At the PBEsol level, MoS2: monolayer MoS2 with 2 Ni and 1 Re added, and 1 Mo and 1 S removed, structure d6e8f0 shows an energy from the start of -0.33 eV. At the learned potential, on a structure that it relaxed and DFT didn't level, the (001) facet of palladium cadmium selenide (Pd5CdSe) [No. 123] shows an adsorption energy of H by a learned potential, which relaxed the structure of -0.85 eV.